- orthorhombic MnSe2Te2Zn3 (Cmm2): DFT (PBEsol) (remark: not the ground state) bulk elastic modulus 32 GPa
- Ag3Rh3Ir6Al4 (Cm), at 8 GPa: PET-OMAD-S (machine-learned potential) mean atomic volume 13.9 Å³ per atom
- monoclinic Ge5Se12Sn (C2): HSE06 hybrid DFT calculated E_gap 2.56 eV
- tetragonal Co2Ga2La (P4/nmm): r²SCAN+rVV10 mean atomic volume 16.8 Å³ per atom
- triclinic C17H22O5S (P1), under 6 GPa pressure: DFT-LDA calculated minimum direct band gap 2.877 eV
- Cu10AlSn (P-62m): MACE-MPA-0 (machine-learned potential) mean atomic volume 12.9 Å³ per atom
- Pd8CuAuIn6 (I4/mmm): DFT (PBEsol) electronic density of states near the Fermi level (within about 0.4 eV) 0.351 states/eV per atom
- tetragonal PdTa6W (I4/mmm): r2SCAN meta-GGA mean atomic volume 17.3 Å³ per atom
- monoclinic CHN5O3 (Cc): r²SCAN+D3(BJ) (remark: doubtful) hole effective mass (harmonic mean over directions) 4.066 m0
- monoclinic As2BaSb (C2/m), under 4 GPa pressure: PET-MAD-S 1.6 (machine-learned potential) mean atomic volume 27.6 Å³ per atom
- Pb2H7NS (Cc): HSE06 hybrid DFT calculated minimum direct band gap 2.404 eV, hole effective mass (harmonic mean over directions) 0.706 m0
- YScGaN3 (Imm2), at 2.5 GPa: LDA (VWN) calculated minimum direct band gap 1.498 eV
- monoclinic O16SeSr2TeV4 (C2/m), under 6 GPa pressure: DD-r²SCANH calculated minimum direct band gap 2.423 eV
- tetragonal Al4As3GaN2 (I-4m2): SG4 polycrystalline shear modulus in the Voigt-Reuss-Hill approximation 49.36 GPa, E_VRH 128.0 GPa, elastic constant C11 182.2 GPa, elastic constant C12 66.22 GPa, elastic constant C13 78.91 GPa
- tetragonal Co4Cu3Si (I4/mmm): PET-OMat-S (machine-learned potential) (remark: without LO-TO splitting) highest Γ-point phonon frequency 327 cm⁻¹
- rhombohedral In7Te10 (R32), under 3 GPa pressure: evGW0@PBEsol calculated minimum direct band gap 1.687 eV
- hexagonal AlC2RuTi4 (P-6m2): r2SCAN meta-GGA ρ_calc 5.392 g/cm3, ⟨d_NN⟩ 2.272 Å, lattice constant a 3.021 Å, lattice constant c 13.38 Å, mean bond length between the Ti site and its 3 nearest neighbours 2.116 Å
- CuAl3 (P63/mmc): HSE06 hybrid DFT calculated E_gap 0.00 eV
- AlW3 (Immm): PET-OMAD-S (machine-learned potential) mean atomic volume 15.4 Å³ per atom
- hexagonal BaGe3O4 (P-62c), ε_biax = +1.6% in the (10-10) plane: evGW@r²SCAN calculated E_gap 3.82 eV
- Pb3SiC6 (R3m): r²SCAN+rVV10 mean atomic volume 14.7 Å³ per atom
- rhombohedral Ga6InP3Sb4 (R3m): r2SCAN meta-GGA ΔE_f -0.23 eV atom⁻¹
- 2H-WTe2 (P63/mmc), +0.75% uniaxial strain along [11-20]: HLE17 median energy of optical transitions 3.147 eV
- tetragonal barium dioxide (I4/mmm): PET-OMat-S (machine-learned potential) bulk elastic modulus 66 GPa; vs expt.: bulk modulus = 105 GPa